LaCu2MnFeTc3O12 in P1 was studied in r²SCAN+U+rVV10, where its density equals 6.64 g/cm3 and its energy above the lowest-energy combination of other phases equals 10 meV/atom.
Zn$_{4}$BeO$_{5}$ in P2$_{1}$/c, no. 14 was studied in DFT (r2SCAN), where its density equals 5.27 g/cm3, its energy above the lowest-energy combination of other phases equals 55 meV/atom and its E$_{coh}$ equals 4.24 eV atom⁻¹.
Within DFT (r2SCAN), LaMn$_{2}$GeSi in I4mm, no. 107 is found to have a density of 6.07 g/cm3, an energy above the lowest-energy combination of other phases of 2 meV/atom, an E$_{coh}$ of 4.43 eV atom⁻¹ and a DOS(E$_{F}$) of 0.45 per eV per atom.
Within DFT (r2SCAN), Sc$_{2}$HfN in P6$_{3}$/mmc, no. 194 is found to have a density of 6.62 g/cm3, an energy above the lowest-energy combination of other phases of 86 meV/atom, an E$_{coh}$ of 5.82 eV atom⁻¹ and a DOS(E$_{F}$) of 0.59 per eV per atom.
CrSi$_{3}$ in Pnma, no. 62 was studied in DFT (r2SCAN), where its density equals 4.36 g/cm3, its energy above the lowest-energy combination of other phases equals 246 meV/atom, its E$_{coh}$ equals 4.33 eV atom⁻¹ and its DOS(E$_{F}$) equals 0.32 per eV per atom.
La4YTi4N10 in I4mm was studied in DFT (r2SCAN), where its density equals 5.96 g/cm3, its energy above the lowest-energy combination of other phases equals 54 meV/atom, its E$_{coh}$ equals 6.24 eV atom⁻¹ and its DOS(E$_{F}$) equals 0.18 per eV per atom.
Lu$_{2}$MoFe$_{3}$ in R-3m, no. 166 was studied in DFT (r2SCAN), where its density equals 10.29 g/cm3, its energy above the lowest-energy combination of other phases equals 48 meV/atom, its E$_{coh}$ equals 4.71 eV atom⁻¹ and its DOS(E$_{F}$) equals 0.87 per eV per atom.
LaTiSbS$_{6}$ in Cmc2$_{1}$, no. 36 was studied in r²SCAN+rVV10, where its density equals 4.10 g/cm3, its energy above the lowest-energy combination of other phases equals 226 meV/atom and its E$_{coh}$ equals 4.48 eV atom⁻¹.
Within r²SCAN+rVV10, HgAlSiSb$_{3}$ in P3m1, no. 156 is found to have a density of 5.87 g/cm3, an energy above the lowest-energy combination of other phases of 170 meV/atom, an E$_{coh}$ of 2.86 eV atom⁻¹ and a DOS(E$_{F}$) of 0.33 per eV per atom.
Within DFT (r2SCAN), Y$_{3}$ThFe$_{6}$Rh$_{2}$Ge$_{8}$ in Cm, no. 8 is found to have a density of 7.82 g/cm3, an energy above the lowest-energy combination of other phases of 52 meV/atom, an E$_{coh}$ of 4.95 eV atom⁻¹ and a DOS(E$_{F}$) of 0.37 per eV per atom.
Within r²SCAN+U, ZnSc$_{2}$CrO$_{6}$ in P-1, no. 2 is found to have a density of 4.21 g/cm3 and an energy above the lowest-energy combination of other phases of 88 meV/atom.
Ni$_{2}$Cu$_{3}$Bi$_{3}$ in P-3, no. 147 was studied in r²SCAN+rVV10, where its density equals 9.77 g/cm3, its energy above the lowest-energy combination of other phases equals 53 meV/atom, its E$_{coh}$ equals 3.68 eV atom⁻¹ and its DOS(E$_{F}$) equals 0.50 per eV per atom.
Within DFT (r2SCAN), Sr$_{2}$Co$_{2}$ScN$_{3}$ in Cmc2$_{1}$, no. 36 is found to have a density of 4.77 g/cm3, an energy above the lowest-energy combination of other phases of 72 meV/atom and an E$_{coh}$ of 4.85 eV atom⁻¹.
Within r²SCAN+rVV10, Sn$_{2}$GeO$_{4}$ in Cc, no. 9 is found to have a density of 5.43 g/cm3, an energy above the lowest-energy combination of other phases of 163 meV/atom and an E$_{coh}$ of 4.71 eV atom⁻¹.
Within DFT (r2SCAN), LuGaO in Cmcm is found to have a density of 8.42 g/cm3, an energy above the lowest-energy combination of other phases of 157 meV/atom, an E$_{coh}$ of 5.55 eV atom⁻¹ and a DOS(E$_{F}$) of 0.17 per eV per atom.
Ni$_{3}$Fe$_{2}$GeO$_{11}$ in R3m, no. 160 was studied in r²SCAN+U, where its density equals 4.78 g/cm3.